Simulation summary

At the PBEsol level, zinc blende Zn0.67Mg0.33O with uncompensated vacancies on 2.08% of the O sites (relaxed lattice parameters and positions (zero stress), one Zn₃₂Mg₁₆O₄₇ SQS, no configurational averaging) (remark: not checked against measurements) shows a lattice parameter a of 4.538 angstrom. At the r2SCAN level, N_O in a-In₂O₃ (O site, originally CN = 3 with r(O–In) = 2.02, 2.10, 2.16 Å, EC − EF = 0, w.r.t. ½N₂ and ½O₂) (remark: a learned potential made the glass; not checked against measurements, and a related check on crystals missed; one site in one model) shows a ΔEf (charge +1) of 4.98 eV. At the RPA+rSE@PBEsol//r2SCAN+rVV10 level, H₂S on unpassivated InP(110) (molecular adsorption, coverage 0.68 nm⁻²) (remark: this method missed its lab check) shows an energy of adsorption, negative when adsorption is favorable of -0.76 eV. At the r2SCAN on r2SCAN+rVV10 geometries level, an O atom (in C2H6GaO3; bonded to 2 O) of the adsorbed product of the step O-GaMe2* + O3 → O-GaMe(CH2-OOOH)* (earlier: GaMe3 binds at O-H and loses Me as CH4) on silanol-terminated SiO₂ (α-cristobalite, (101) face) with 4.9 single ≡Si–OH sites per nm² (surface coverage 0.61 nm⁻²) (remark: the product may have lower forms; less sure, as electrons probably drifted into a level that the hole pulls down) shows an atoms-in-molecules (AIM) charge on O with the core vacancy present and its charge counted of 0.01 e and a core-hole-induced increase in the adsorbate's Bader electron count (overestimates CT) of 0.14. At the r2SCAN+rVV10 level, the etch step (*Si)2SiCl2 + HCl(g) → (*Si)SiCl3 + *SiH (HCl breaking the Si-Si back bond; once the site has reacted with 1 HCl) on Si(111), with one Cl on each top Si atom (1.15 nm² cell) (remark: not checked against measurements; includes the strain of a crowded layer) shows an initial-state adsorption energy E_ads (negative values indicate binding) of -0.16 eV and a ΔE_rxn (separated reactants → product) of 0.11 eV. According to r2SCAN+rVV10, aniline adsorbed on Ge(100)-(2×1), with one H on each dimer atom (molecular adsorption, coverage 0.78 nm⁻²) has a distortion energy of the surface on adsorption of 0.01 eV, an adsorbate deformation energy of 0.00 eV, an adsorbate-surface interaction energy relative to the deformed fragments of -0.40 eV and a dispersion component of the adsorption energy from the nonlocal correlation functional of -0.27 eV. At the rev-vdW-DF2//r2SCAN+rVV10 level, tetrakis(dimethylamido)hafnium adsorbed on a full inhibitor layer of (dimethylamino)trimethylsilane (bound by SiMe3(NMe2) + H* → SiC3H9* + C2H7N; 3.9 per nm²), less one molecule per cell, on amorphous Ta₂O₅ surface with an OH density of 4.7 nm⁻² (in-plane cell area 1.27 nm²) (remark: not checked against measurements; one patch of a glass that a learned potential made; the slab has a lower form) shows an energy change on adsorption of the intact molecule (negative if bound) of -0.56 eV. At the r2SCAN-D4//ωB97X-D3(BJ) level, gaseous RuF3Cl (name: chlorotrifluororuthenium) (remark: a ground state's spin is unsure) shows a spin-splitting energy E_singlet − E_quintet (no ZPE) of 0.63 eV and a triplet–quintet electronic energy gap, E(triplet) − E(quintet) of 0.45 eV. According to PBE0-D3(BJ)//ωB97X-D3(BJ), the gas-phase dissociative ionization e⁻ + InH → In + H⁺ + 2 e⁻ (remark: not checked against measurements) has a thermochemical threshold Eth(0 K) of 16.00 eV. At the r2SCAN level, the Al vacancy at the superlattice intrinsic stacking fault on (111) in Al3Sc (Pm-3m) (with a shift of 1/3[-1-12]) shows a V_rel (far from the fault) of -1.1 Å3. According to LAK on r2SCAN geometries, an In atom (bonded to 6 O; 3.96 Å from the defect) at an O vacancy holding one H (charge +1; as H on metal; the missing O was bonded to 1 In and 2 Ga; nearest metals Ga at 1.7 Å, Ga at 1.9 Å, In at 2.2 Å, Ga at 3.4 Å and In at 3.4 Å) in non-crystalline In–Ga–Zn oxide with [In]:[Ga]:[Zn] = 1:4:1 (remark: such values missed their lab check, which had only other elements; a learned potential made the glass) has a C_Q (e²qQ/h) of ¹¹⁵In of -129 MHz. At the r2SCAN+rVV10 level, polar orthorhombic (Pca21) HfO₂ with Y on 3.12% of the cation sites and Ta on 3.12% of the cation sites (stress-free, one Hf₃₀YTaO₆₄ SQS, most favourable unconstrained ferroelectric reversal path identified in a cell of 32 f.u.) shows an average volume per cation in the transition-state structure of 32.98 Å3 and a computed VBM–CBM gap (at the transition state) of 4.25 eV. According to r2SCAN+rVV10, a single O₂ molecule on freestanding graphene with a pore formed by removing one six-carbon ring and substituting O for the 6 edge atoms (at the TS for diffusion through the layer) has a mean outward in-plane relaxation of the nearest atoms around the opening, away from the guest of 0.01 angstrom, a maximum displacement magnitude u_max among sheet atoms of 0.01 angstrom, a distortion energy of the sheet of 0.00 eV and a total spin magnetic moment of 2 μ_B. At the scalar-relativistic CCSD(T) level, an isolated pair of neutral Ti and Ni atoms (lowest electronic state found, head-on collision, by centre-of-mass energy) (remark: not checked against measurements) shows an internuclear separation at closest approach for E = 1000 eV of 0.512 angstrom and an internuclear separation at closest approach for E = 3000 eV of 0.3496 angstrom. According to PBE0-D4//rev-vdW-DF2, the sublimation 1/2 In2(C6H9F3NO)2(Me)4(s) → InC8F3H15NO(g) (C6H9F3NO has SMILES CC(C)(C)N=C([O-])C(F)(F)F) (molecular crystal, space group P21/c, 2 formula units per primitive cell, hypothetical packing copied from the Al analogue, an ordered model of a disordered crystal) (remark: the same calculation in rev-vdW-DF2 missed its lab check on differences between like compounds) has a ΔE_sub (static, no vibrations) of 98.6 kJ/mol and an enthalpy of sublimation at 298 K, estimated as the static sublimation energy minus 2RT of 93.6 kJ/mol. At the ωB97M(2)//PBE0-D3(BJ) level, the gas-phase reaction Ca(NMe2)2 → CaH(NMe2) + MeN=CH2 (remark: not checked against measurements; the saddle lies below the separated products) shows a one-step enthalpic barrier at 298 K of 91.4 kJ/mol. According to LAK on r2SCAN geometries, an O atom (bonded to 3 In and 1 Zn; 3.11 Å from the defect) at interstitial H (charge +1; as a hydroxyl; nearest metals Ga at 2.6 Å, In at 2.6 Å, Ga at 2.7 Å, In at 2.8 Å and In at 3.0 Å) in non-crystalline In–Ga–Zn oxide with [In]:[Ga]:[Zn] = 2:3:1 (remark: such values missed their lab check; a learned potential made the glass) has an electric quadrupole coupling constant C_Q of the O-17 nucleus of 3.31 MHz. According to LAK on r2SCAN geometries, an O atom (bonded to 1 In and 2 Ga at 1.86 to 2.23 Å) in reduced-density amorphous InGaZnO₄ (ρ = 4.75 g cm⁻³) (defect-free, melt-quenched sample 2) (remark: such values missed their lab check; a learned potential made the glass) has an electric quadrupole coupling constant C_Q of the O-17 nucleus of 3.86 MHz. At the r2SCAN level, Hg replacing Cd at the I2 fault, (0001) plane, in cadmium(II) sulfide (No. 186) (charge state 0) shows a Bader charge on Hg at the site closest to the fault plane of 0.60 e, a nearest-neighbour distance of Hg at the site closest to the fault plane of 2.566 angstrom, a Bader charge of Hg far from the fault of 0.60 e, a nearest-neighbor distance of Hg far from the fault of 2.567 angstrom and a V_rel (far from the fault) of 1.3 Å3. According to PBEsol + Boltzmann transport with a constant relaxation time, rock-salt mercuric telluride (No. 225) (geometry optimized at the r²SCAN level) (remark: the same calculation in r2SCAN missed its lab check on Hall coefficients for a constant mean free path; without dispersion, so weakly bound layers or chains may lie too far apart; the lattice has imaginary phonons at 295 K in one or more functionals; the mean Hall coefficient's sign depends on the scattering that is assumed) has a low-field Hall coefficient R0 at T = 295 K of -1.75 ×10⁻¹⁰ m³/C. At the r2SCAN + transition-state theory level, interstitial H in amorphous In-Zn oxide (In:Zn = 1:1) (162-atom sample no. 4) (remark: a learned potential made the glass; not checked against measurements) shows a H/D diffusivity ratio, DH/DD, at 100 °C of 2.2, a H/D diffusivity ratio, DH/DD, at 200 °C of 1.9, a H/D diffusivity ratio, DH/DD, at 300 °C of 1.7 and a H/D diffusivity ratio, DH/DD, at 400 °C of 1.6. At the r2SCAN-D4//ωB97X-D3(BJ) level, the gas-phase electron-impact dissociative ionization RuH₄ + e⁻ → H⁺ + RuH₃ + 2e⁻ (remark: not checked against measurements) shows a thermochemical threshold Eth(0 K) of 16.48 eV. According to harmonic transition-state theory on optB88-vdW//rev-vdW-DF2, dissociation of adsorbed AlCl₃I into AlCl₃* and I* on Al-terminated θ-CuAl₂(001) (remark: the same calculation in rev-vdW-DF2 missed its lab check on barriers) has a log10 of the forward rate constant in s⁻¹ at 200 °C of 12.1, a log10 of the forward rate constant in s⁻¹ at 300 °C of 12.1, a log10 of the forward rate constant in s⁻¹ at 400 °C of 12.1 and a log10 of the site-normalized backward rate constant in s⁻¹ at unit coverages, 300 °C of 10.4. According to PBE0-D3(BJ)//ωB97X-D3(BJ), the gas-phase ion-pair formation e⁻ + SiH3(iPr-amd) → SiH2(iPr-amd)⁺ + H⁻ + e⁻ (iPr-amd: N,N'-diisopropylacetamidinato) (remark: not checked against measurements) has a thermochemical threshold Eth(0 K) of 7.20 eV. According to PBEsol on HSE06 geometries, the Hᵢ–F_O pair in baddeleyite-type hafnium dioxide (charge +1, spin 1/2, on the O site with 3 Hf at a mean 2.08 Å, about C1 symmetry, nucleus: H with 1 O at 0.98 Å and 1 Hf at 2.34 Å, part of the defect, 2.34 Å from the atom with the most spin) (remark: this charge is never the stable one) has an isotropic ¹H HFCC a_iso of 6.04 MHz, a T(¹H) (A∥ = A_iso + 2T) of 1.71 MHz and an atomic spin population (Voronoi partitioning) of 0.011 electrons. At the RPBE level, complex of one Ca atom on an Si site and one Si vacancy in calcium monosilicide (No. 63) (remark: the same calculation in r2SCAN missed its lab check on diffusion in compounds; uses lower magnetic states in which it wasn't relaxed) shows a migration energy along the c axis of 1.59 eV, a c-axis diffusion activation energy Q, E_f + Em, stoichiometric composition at 300 °C of 4.96 eV and a migration energy along c, referenced to the lowest-energy metastable state on the migration path of 0.74 eV. According to HSE06, TiIrSi (Pnma) (r2SCAN structure, axes b < a < c) has a ballistic conductance per unit area across the (111) plane of 0.412 ×10¹⁵ S/m². At the PBEsol on r2SCAN+rVV10 geometries level, a nonpolar o-phase (Pbcn) ZrO₂ (011) film with 8 layers of metal ions and vacuum on both sides (hkl in the 5.0 × 5.6 × 5.2 Å cell setting, 2 H₂O/38 Å² adsorbed on each face) (remark: the same calculation in r2SCAN+rVV10 missed its lab check; the Pbcn crystal isn't quite a minimum; it may have no barrier to the lower form; only metastable) shows a surface energy per unit area (mean of both faces, relative to the crystal and free H2O at 0 K) of 0.27 J/m². According to r2SCAN, an O atom (bonded to 3 In; 2.76 Å from the defect) at interstitial H (charge -1; as H on metal; nearest metals In at 1.9 Å, Ga at 2.4 Å, In at 2.6 Å, Ga at 2.9 Å and In at 3.0 Å) in amorphous indium gallium oxide with an atomic In:Ga ratio of 2:1 (remark: not checked against measurements; a learned potential made the glass; usually not the lowest form at this charge; without the cell's charged background, about 0.2 eV higher per unit of positive charge; with the core hole its sign may differ) has an initial-state chemical shift of the O 1s binding energy from its mean in the defect-free film of -0.50 eV and an O 1s binding energy shift in the initial-state approximation, relative to the same atom without the defect of 0.07 eV. According to binary-encounter-Bethe (BEB) theory on Hartree-Fock orbitals with an ωB97M-V threshold, gaseous W(CO)5(OH2) (name: aquapentacarbonyltungsten) (remark: not checked against measurements; its ionization threshold is unsure; Hartree-Fock's electronic state may differ from DFT's) has a Maxwellian electron-impact ionization rate coefficient at Te = 2 eV of 1.4e-15 m³/s, a Maxwellian electron-impact ionization rate coefficient at Te = 3 eV of 7.1e-15 m³/s, a Maxwellian electron-impact ionization rate coefficient at Te = 5 eV of 3.2e-14 m³/s and a Maxwellian electron-impact ionization rate coefficient at Te = 10 eV of 1.4e-13 m³/s. At the HSE06 on r2SCAN geometries level, a Ga atom (bonded to 6 O; to 5 O without the defect; 3.97 Å from the defect) at an O vacancy (charge 0; the missing O was bonded to 3 Ga; nearest metals Ga at 1.7 Å, Ga at 1.9 Å, Ga at 3.1 Å, Ga at 3.2 Å and Ga at 3.7 Å) in Ga₂O₃ in the amorphous state (remark: such values missed their lab check; a learned potential made the glass; includes a lasting rearrangement of the glass) shows a ⁷¹Ga quadrupole coupling constant (C_Q) of 13.2 MHz. At the r2SCAN+rVV10 level, initially bare Si0.5Ge0.5(100), with buckled dimers (p(2×2)), after adsorbing 6.5 Br per nm² (1.23 nm² cell) (remark: one random arrangement of the alloy) shows a back bonds broken per computational cell of 0.0.